DFT results

When MoSi2 (space group I4/mmm) (0.2 at.% excess Mo) is calculated with r2SCAN + dilute-defect thermodynamics (remark: this method missed its lab check on diffusion in compounds; may not be converged with the cell's size), the effective diffusion activation energy, Si vacancy mechanism, c direction, 300 °C, including vacancy formation and migration is 2.25 eV.